Simulation summary

Task: estimate the r²SCAN result for CaMgMnP₂ [P3m1, No. 156].
Answer: E(lowest collinear) − E(spin spiral) 12.1 meV per magnetic atom, magnitude of the spin-spiral wave vector q 578 ° per nm, spin-spiral period length 2π/q 6 Å and deviation from collinearity of the nearest mutually rotated spins in the spin spiral 60 degrees